Simulation summary

crystal  space group  method  result
Li2CrSnF6  P1  r2SCAN+U  hole mass 10° off the a-axis 25 m_0
Cs$_{2}$BaP$_{4}$O$_{12}$  I$\bar{4}$  r2SCAN  in-plane (ab) hole effective mass 40 m_0; hole eff. mass (c direction) 43 m_0